Simulation summary

wurtzite AlN with Ga on 4.17% of the cation sites and Lu on 4.17% of the cation sites (stress-free, one quasi-random Al44Ga2Lu2N48 cell) was studied in DFT-PBEsol (remark: the same calculation in r2SCAN+rVV10 missed its lab check), where its kt² equals 7.9 %. Within PBEsol on r2SCAN geometries, interstitial Mo in amorphous Al<sub>2</sub>O<sub>3</sub> (charge 0, mean over cells' lowest sites) (remark: not checked against measurements; a learned potential made the glass) is found to have a solution energy with bulk molybdenum as the reference state of 5.12 eV and a formation energy with μ_Mo set to the energy of an isolated Mo atom of -2.00 eV. Within HSE06 ΔSCF on r2SCAN+rVV10 geometries, a surface N atom (bonded to H and 2 Si; 0.3 Å below the adsorbate-free surface's top heavy atom) beside reacted SiMe3Cl (split into C3H8Si (on N and Si), H (on N) and Cl (on Si)) on bare β-Si3N4(0001) (coverage 0.67 per nm²) (remark: its lab check passed, but had no case like this; the surface is metastable, as it has a lower form; other products may be lower) is found to have a N 1s core-electron binding energy (CEBE) from the adsorbate-free substrate's vacuum level on a scale anchored to one measured line of 404.27 eV and an E<sub>B</sub>(N 1s) − E<sub>B</sub>(substrate N 1s) of 1.61 eV. the gas-phase dissociation CF2CFCF2⁺ → CF2=C=CF2⁺ + F (parent molecule: pentafluoroallyl radical) was studied in ωB97M-V//ωB97X-D3(BJ) (remark: not checked against measurements), where its fragmentation energy at 0 K equals 5.08 eV. Within rev-vdW-DF2, Ta in place of one Al atom 2.7 Å below the Al-terminated γ-TiAl(110) surface (indices of the four-atom cell) is found to have a h_Ta above the clean-surface top atomic plane of -2.73 Å, a displacement Δr of Ta from its nominal lattice site of 0.01 Å, a closest tantalum–titanium contact distance of 2.79 Å, a closest tantalum–aluminum contact distance of 2.83 Å, a Bader charge of the tantalum atom of -1.09 e and a maximum host-atom displacement Δr<sub>max</sub> of 0.10 Å. SiH4 adsorbed on bare Si(111), with adatoms and rest atoms (2×2) (coverage 0.65 per nm², intact) was studied in r2SCAN+rVV10, where its adsorbate charge state from Bader charge analysis (net charge, electron gain negative) equals -0.02 e and its adsorbate-induced shift of the vacuum level equals -0.04 eV. Within detailed balance with unit sticking on RPBE//rev-vdW-DF2, CH3CCH adsorbed on Si-terminated C49-TiSi2(021) (axes a < c < b) (remark: the same calculation in rev-vdW-DF2 missed its lab check on binding energies) is found to have a base-10 logarithm of the desorption rate constant in s⁻¹ at 200 °C of 3.7, a base-10 logarithm of the desorption rate constant in s⁻¹ at 300 °C of 6.1 and a base-10 logarithm of the desorption rate constant in s⁻¹ at 400 °C of 7.8. Within r2SCAN+rVV10//rev-vdW-DF2, the reaction cyclo[CH(SiH3)CHCHCHCH]* → cyclo[CH(SiH2)CHCHCHCH]* + H* on Si-terminated hexagonal MoSi2(10-11) (remark: not checked against measurements) is found to have a reaction energy with each species adsorbed separately of -1.15 eV. An ordered monolayer of the thiol C4H10S (R-SH → RS* + H*, R = butyl, H* on a surface anion) on (001) face of bare monoclinic HfO<sub>2</sub> (3.79 molecules per nm², 1 per cell) was studied in rev-vdW-DF2 (remark: this kind of calculation missed its lab check; such tilts were far too large), where its tail-group tilt (from surface normal) equals 43 °. the aqueous cleavage of the Si-N bond of Si(OPO(OH)2)(OH)2-NHSiH3 (a cluster model of nitride in phosphoric acid) by HF (3 further explicit waters, etchant at 1 mol/L, associative path) was studied in PBE0-D3(BJ)/SMD//B3LYP-D4 (remark: this method missed its lab check), where its ΔG of the reactant complex vs. separated reactants (25 °C) equals -21.2 kJ mol⁻¹, its ΔG‡(TS1) vs. separated reactants (Si–F formation, 25 °C) equals 11.3 kJ mol⁻¹, its G<sub>rel</sub> of the intermediate (adduct, 25 °C, separated reactants as reference) equals -39.0 kJ mol⁻¹, its relative free energy of TS2 at 25 °C (Si-N cleavage, separated reactants taken as zero) equals -22.7 kJ mol⁻¹ and its relative Gibbs energy of the post-reaction complex (25 °C, separated reactants as zero) equals -78.0 kJ mol⁻¹. La-doped wurtzite Al<sub>0.67</sub>Sc<sub>0.33</sub>N with La on 8.33% of cation sites (stress-free, one quasi-random Al28Sc16La4N48 cell, uniform polarization reversal through the layered hexagonal structure) was studied in r2SCAN+rVV10 (remark: this method missed its lab check; real films switch at far lower fields), where its intrinsic E<sub>c</sub> from the steepest slope of the path (forward) equals 19.5 MV/cm and its backward intrinsic coercive field (maximum-slope estimate from the switching path) equals 20.8 MV/cm. Within r2SCAN+rVV10, a surface Ru atom (bonded to H and 9 Ru, and to C of the adsorbate; 0.1 Å above the adsorbate-free surface's top heavy atom; one of 3 alike) beside reacted Ru(EtCp)2 (split into C14H16Ru (on Ru) and 2 × H (on Ru)) on clean Ru(0001) surface (coverage 0.99 per nm²) (remark: other products may be lower) is found to have an interatomic distance between bonded Ru and H atoms of 1.88 Å, a shortest Ru–Ru bond length of 2.62 Å, a Ru-Ru bond length (max) of 2.75 Å and a d(Ru–C_ads) of 2.08 Å. Within r2SCAN+rVV10, the reaction Si-O + HF → Si-F + H-O of one molecule with one Si-O bond in amorphous MgSiO3 (at one 1.7 Å bond picked as typical, with the attacked Si bonded to 4 O, and the leaving O to 2 Si and 1 Mg at angles of 110° and 111° to the bond, in the product) (remark: a learned potential made the glass; other bonds change too; the search may have missed a lower form) is found to have a d(Si–O) between the attacked and leaving atoms of 3.46 Å, a distance from the molecule-derived F to the attacked Si site of 1.78 Å, a distance between the F of the molecule and the transferred H of 3.11 Å and an interatomic distance between the departing O and the migrating H of 0.98 Å. rocksalt MgO with 4 Mg replaced by Ca in a supercell of 16 formula units (one quasi-random cell, stress-free, space group P1, pseudocubic axes a ≤ b ≤ c) was studied in DFT-PBEsol (remark: the same calculation in PBEsol on the r2SCAN+rVV10 structure missed its lab check), where its aa component of the electronic dielectric tensor equals 3.45, its clamped-ion permittivity along the b axis equals 3.45 and its high-frequency relative permittivity parallel to the c axis equals 3.48. Within LAK on r2SCAN geometries, an In atom (bonded to 5 O at 2.11 to 2.21 Å) in am-InGaZnO<sub>4</sub> (defect-free, quenched sample 2) (remark: such values missed their lab check, which had only other elements; a learned potential made the glass) is found to have a C_Q (e²qQ/h) of ¹¹⁵In of 261 MHz. Cu substituting for Ti (Cu<sub>Ti</sub>) in anatase titanium(IV) oxide in I4<sub>1</sub>/amd, no. 141 (charge 0, spin 3/2, about C2v symmetry, nucleus: Ti with 6 O at 1.81 to 2.10 Å, 3.15 Å from the atom with the most spin, mean of 2 alike) was studied in PBEsol on HSE06 geometries (remark: hardly checked against measurements for such a metal; a lower, rearranged state exists), where its A<sub>iso</sub>(⁴⁷Ti) equals 1.32 MHz and its ⁴⁷Ti anisotropic hyperfine coupling b (A∥ = a + 2b) equals -0.12 MHz.